Computed values

[DFT (PBEsol)] IrCo3 in Cmmm, point defect Zn(Co) (next to 8 Co and 4 Ir), with 8.33% zinc: density of states N(E) averaged over approximately E_F ± 0.4 eV = 1.279 states/eV per atom, spin polarization P close to the Fermi level = -32.06 %, total magnetization of the cell = 17.74 μ_B, largest single-site spin moment (m_max) = 1.758 μ_B
[r2SCAN meta-GGA] C49 hafnium disilicide, neutral point defect V(Si) (next to 4 Hf and 4 Si), calculated in a cell of 30 atoms: density of states N(E) averaged over approximately E_F ± 0.4 eV = 0.230 states/eV per atom
[DFT (PBE)] NbWMo2Ru2Al2 in P-4m2, point defect Zn(Al) (site 1 of 2), with 25% zinc: density of states N(E) averaged over approximately E_F ± 0.4 eV = 0.925 states/eV per atom
[r2SCAN meta-GGA] NbSn2S4Se2 in P3m1, Bi substituting for Se (next to 3 Sn), 1 in 8: density of states N(E) averaged over approximately E_F ± 0.4 eV = 0.328 states/eV per atom